{"formula": "melt-quenched amorphous InGaZnO4 (quench rate 3 K/ps)", "case": "In atom (bonded to 5 O; 3.38 Å from the defect) at an O vacancy holding one H (charge -1; as H on metal; the missing O was bonded to 2 In and 1 Zn; nearest metals In at 1.8 Å, In at 1.8 Å, Zn at 2.0 Å, Ga at 3.0 Å and Ga at 3.4 Å)", "xc": "DFT-r2SCAN", "remark": "such values missed their lab check, which had only other elements; a learned potential made the glass; metals trap two of the electrons, and in HSE06 such forms are almost never as stable as charge +1", "¹¹⁵In C_Q [MHz]": -395, "EFG tensor asymmetry": 0.57}